Computed values

crystal, case, theory, remark, result
low quartz (silica), "defect pair of Zr substituting for Si and an O interstitial (Zr(Si)–O(i)), total magnetic moment 2 μB for q = +2 and 1 μB for q = +1", HSE06, it has rearranged away from the named sites, generalised configuration coordinate offset ΔQ between the +2 and +1 charge states 7.97 amu^½ Å; maximum ionic displacement between the +2 and +1 charge states 1.11 Å
tungsten disulfide, "W recoil, 2H stacking, CN = 6 (S), 150-atom cell, 0 K, cell parameters from r2SCAN+rVV10, launched about 3° from a bond line but away from the bonded atom, 42° off the nearest bond, 47° to c, miss distance 1.3 Å from the S atom 3.8 Å in front, one MD trajectory, 20.6 eV PKA", r²SCAN molecular dynamics, -, potential energy relative to the perfect crystal at 10.18 fs 2.72 eV; potential energy relative to the perfect crystal at 12.79 fs 3.87 eV; potential energy relative to the perfect crystal at 18.38 fs 5.71 eV; potential energy relative to the perfect crystal at 27.92 fs 6.94 eV; potential energy relative to the perfect crystal at 44.32 fs 10.38 eV; potential energy relative to the perfect crystal at 61.82 fs 12.81 eV